Calculated properties

Formula	Symmetry	System	measured	Functional	Remark	Result
NbW4S8Se2	Cm	neutral W vacancy (next to 4 S and 2 Se), 30-atom cell	-	HSE06 hybrid DFT	-	mean density of states in a window of roughly ±0.4 eV centred on EF 0.221 states/eV per atom
Al₆CoRh₂Ru₃	Cmmm	-	-	r2SCAN meta-GGA	-	crystal density 7.796 g/cm³; mean nearest-neighbour distance 2.544 angstrom; unit-cell parameter a 4.188 angstrom; unit-cell edge length b 12.56 angstrom; c 5.910 angstrom; mean interatomic distance between cobalt and its 8 nearest neighbouring atoms 2.560 angstrom
Cl₃N₃Ti	P1̄	Te replacing Cl (site 2 of 3), 1 out of 12	-	r2SCAN+rVV10	-	ΔE_sub 3.1 eV
CaGeIr₂Ti	I4̄m2	neutral vacancy on the Ti sublattice, 25-atom supercell, elemental reference states	-	optB88-vdW	doubtful: it includes the strain energy of another functional's geometry	E_form 2.4 eV
MgVO2	C2/m	neutral V vacancy, 32-atom cell	-	GGA-PBEsol	doubtful: the moment doesn't fit the electron count, so bands are partly filled on this k-mesh	net spin magnetization integrated over the cell 2 Bohr magnetons; maximum local spin moment 1.786 Bohr magnetons
Cl₂O₆P₂Te	P3̄	-	-	SevenNet-0+D3(BJ) (machine-learned potential)	-	bulk modulus K 9 GPa
ordered In₀.₄Ga₀.₆As₀.₄Sb₀.₆	Imm2	(100)-oriented surface, 8.6 Å thin film	-	HSE06 hybrid DFT	-	IP 4.9 eV
Cd₂Hg₂S₅TeZn₂	P1	-	-	HSE06 hybrid DFT	-	E_mix (ref. Cd₂Zn₄S₅Te and Cd₂Hg₄S₅Te, both P3) 4.376 meV atom⁻¹
CaS₂Y	-	thin (110)-oriented layer, thickness ≈ 11 Å, indexed as {100} in the underlying cubic cell, Ba substituted for the outermost Ca	-	GGA-PBEsol	-	mean nearest-neighbour distance 2.735 angstrom; separation of the outermost nuclei along the surface normal 10.36 angstrom; first-neighbor distance from a substitutional site to the film's host atoms 2.940 angstrom
In₃Pd₂	P3̄m1	Y replacing Pd, 1 out of 18	-	GGA-PBEsol	-	mean density of states in a window of roughly ±0.4 eV centred on EF 0.321 states/eV per atom
CrN₃Zr₂	Immm	(010)-oriented surface, 4.5 Å thin film	-	HISS	-	theoretical Eg 0.0 eV
B20 nickel monosilicide	-	Ag replacing Si, 1 out of 16	-	WC	-	mean density of states in a window of roughly ±0.4 eV centred on EF 0.330 states/eV per atom
BeCu₂I₄	I4̄2m	(101)-oriented surface, 5.3 Å thin film	-	HSE06 hybrid DFT	-	theoretical lowest direct band-gap energy E_dir 4.124 eV
Mg3RhAg2	P-3m1	(10-10) surface, 3.9 Å film	-	r2SCAN meta-GGA	-	mean nearest-neighbour distance 2.611 angstrom; z_max − z_min of the slab's atomic positions 3.490 angstrom; min. internuclear distance 2.511 angstrom
antifluorite rubidium(I) oxide	-	(110)-oriented surface, 19.0 Å thin film	-	optB86b-vdW	-	IP 2.4 eV
tetragonal InTe	I4/mcm	Ca substituting for In (10-fold site), 1 in 16	-	r2SCAN+SOC	doubtful: the cell's symmetry or starting geometry may have kept it from a lower structure	ΔE_sub -2.2 eV
CoCu₅Pd₃	Imm2	-	-	GGA-PBEsol	-	mean density of states in a window of roughly ±0.4 eV centred on EF 0.782 states/eV per atom; spin polarization near EF -55.10 %; maximum local spin moment 1.752 Bohr magnetons; E_mix (ref. CoPd₈ and CoCu₈, both I4/mmm) -55.83 meV atom⁻¹
L21 Cu₂InSm	-	(110)-oriented surface, 4.7 Å thin film	-	GGA-PBEsol	not the ground state; doubtful	mean density of states in a window of roughly ±0.2 eV centred on EF 3.338 states/eV per atom
ordered SnS₁.₅Te₀.₅	-	neutral vacancy on the S sublattice (site 1 of 2) in a sheet, supercell size: 36 atoms	-	HISS	-	theoretical widest DOS gap near the Fermi level EF 0.798 eV; theoretical E_LUMO − E_HOMO 0.798 eV
Cr₆P₄Ti	P6̄m2	As replacing P (6-fold site), 8.33% As doping	-	GGA-PBEsol	doubtful	unit-cell parameter a 7.025 angstrom; c 3.083 angstrom; avg. dopant–NN distance (6 neighbors) 2.420 angstrom; volume change per atom 1.619 %
Mg2GeO4	Imma	-	Mg2GeO4 (spinel, Fd-3m): shear modulus 110 GPa (single crystal, 298 K)	SevenNet-l3i5 (machine-learned potential)	-	modulus of rigidity (Hill average) 72.77 GPa; Hill-averaged Young's modulus 187.6 GPa; Voigt-Reuss-Hill Poisson ratio ν_VRH 0.289
Au₆Cu₂In	Immm	-	-	r2SCAN meta-GGA	-	crystal density 15.73 g/cm³; mean nearest-neighbour distance 2.753 angstrom; unit-cell parameter a 3.672 angstrom; unit-cell edge length b 8.948 angstrom; mean interatomic distance between copper and its 12 nearest neighbouring atoms 2.840 angstrom; mean interatomic distance between gold and its 12 nearest neighbouring atoms 2.892 angstrom
Sr7Ca3	P-1	-	-	PET-MAD-S 1.6 (machine-learned potential)	-	bulk modulus K 12 GPa
GeInLa₃	Fmmm	(110)-oriented surface, 8.7 Å thin film	-	HSE06 hybrid DFT	-	mean density of states in a window of roughly ±0.2 eV centred on EF 0.761 states/eV per atom
CuNpOP	P4/nmm	neutral vacancy on the O sublattice, supercell size: 32 atoms	-	HSE06 hybrid DFT	-	net spin magnetization integrated over the cell 25.96 Bohr magnetons; maximum local spin moment 2.771 Bohr magnetons
ordered MoS₀.₂₅Se₁.₂₅Te₀.₅	P1	neutral S-on-Mo antisite (site 1 of 4), 24-atom supercell, elemental reference states	-	r2SCAN+rVV10	-	E_form 4.9 eV
S₆Se₄Sn₃Ti₂	P3m1	neutral vacancy on the S sublattice (site 2 of 6), 45-atom supercell, elemental reference states	-	r2SCAN meta-GGA	doubtful: it includes the strain energy of another functional's geometry	E_form 2.0 eV
Al₄Co₂PtRu	Cmmm	neutral Al-on-Ru antisite, 32-atom supercell, elemental reference states	-	SevenNet-0 (machine-learned potential)	-	E_form 0.9 eV
Al₂Cu₄Sr₃	C2/m	-	-	SG4	-	mean density of states in a window of roughly ±0.2 eV centred on EF 0.543 states/eV per atom
Ba₄NiO₈Sb	Cmmm	-	-	r2SCAN meta-GGA	-	maximum local spin moment 1.011 Bohr magnetons
LaPt₂Y	Amm2	(010)-oriented surface, 7.6 Å thin film	-	HSE06 hybrid DFT	-	theoretical Eg 0.0 eV
CoCuNiTi	-	thin (110)-oriented layer, roughly 8 Å in thickness, outermost Cu sites occupied by Mo	-	r2SCAN meta-GGA	-	mean density of states in a window of roughly ±0.2 eV centred on EF 0.885 states/eV per atom